Simulation summary

crystal & symmetry & system & theory & remark & result \\
\hline
rhombohedral Cl6K2LaRb & R3 & under uniaxial strain of +4.5% in the [0001] direction & HSE & - & calculated band gap 6.64 eV \\
orthorhombic PRbSSe2 & Immm & - & PET-OMAD-S (machine-learned potential) & - & volume 29.1 Å³ per atom \\
Cs3Rb3H3BrCl2 & Cm & - & r2SCAN+D3(BJ)-ATM & - & formation energy -1.25 eV per atom \\
orthorhombic BaCd2O3 & Immm & - & r²SCAN & - & lowest optical phonon at the zone centre (negative if imaginary) -171.0 cm⁻¹ \\
tetragonal LaLuP2 & P4/mmm & - & mBEEF & - & volume 24.6 Å³ per atom \\
trigonal Rb6SSeTe2 & P3 & - & PET-MAD-S 1.6 (machine-learned potential) & - & volume 41.3 Å³ per atom \\
rhombohedral KSe2Sm & R-3m & - & r²SCAN & - & density of states within about 0.2 eV of the Fermi level 1.261 states/eV per atom; mean Fermi velocity 0.481 10⁵ m/s; spin polarisation near the Fermi level 99.38 %; largest spin moment on one atom 5.276 μB \\
tetragonal F6InNaRb2 & I4/m & under biaxial strain of +3.6% in the (110) plane & GGA-PBEsol & - & lowest optical phonon at the zone centre (negative if imaginary) 30.78 cm⁻¹; mean electronic relative permittivity 2.151; long-wavelength refractive index (mean over directions) 1.467 \\
orthorhombic B4NP3 & Imm2 & - & HSE & doubtful: it includes the strain energy of another functional's geometry & energy of mixing from BN and BP in the Fmm2 structure 186.9 meV/atom \\
hexagonal Ga5IrZr3 & P-62m & - & GGA-PBEsol & - & resistivity at 300 K 47.7 μΩ cm \\
tetragonal Cu2Zr3 & I4/mmm & - & HSE & - & density of states within about 0.2 eV of the Fermi level 0.648 states/eV per atom \\
LiSc2TaO6 & R3 & +2.25% biaxial strain in the (0001) plane, other dimensions held & DD-RSH-CAM+SOC & - & calculated smallest direct gap 7.460 eV \\
Heusler LuCu2In & Fm-3m & - & LDA & - & formation energy -0.34 eV per atom \\
TaNb2C3 & P-62c & - & WC & - & calculated band gap 0.00 eV \\
rhombohedral Al3Ga4InN8 & R3m & - & r2SCANh+SOC & - & calculated band gap 2.16 eV \\
monoclinic CILaN2 & P2_1/m & - & LDA & - & formation energy -1.27 eV per atom \\
Ba2IrPdO6 & Fm-3m & - & GGA-PBEsol & not the ground state; doubtful & longitudinal speed of sound in a polycrystal 4.879 km/s; transverse speed of sound in a polycrystal 2.328 km/s; elastic Debye temperature 328.0 K \\
ZrAgAl2 & P4/mmm & - & SCAN & - & formation energy -0.45 eV per atom \\
orthorhombic CdPt2Sr2 & Immm & - & rev-vdW-DF2 & - & formation energy -0.73 eV per atom \\
hexagonal Hf2N2Se & P6_3/mmc & - & PET-OMat-S (machine-learned potential) & - & bulk modulus 163 GPa \\
rhombohedral CsLaTe2 & R3m & under uniaxial strain of -1.2% in the [11-20] direction & PBEsol+D3(BJ) & - & calculated band gap 1.48 eV \\
In4PAsSb2 & R3m & - & HSE & - & formation energy -0.24 eV per atom \\
hexagonal AuF3 & P6_322 & - & PBEsol+D3(BJ) & - & lowest optical phonon at the zone centre (negative if imaginary) 77.31 cm⁻¹ \\
Ga2MoWO8F2 & P-4m2 & +1.6% uniaxial strain along [100], other dimensions held & GGA-PBEsol & - & energy relative to the unstrained cell 2.269 meV/atom; uniaxial stress, positive in tension 3.411 GPa \\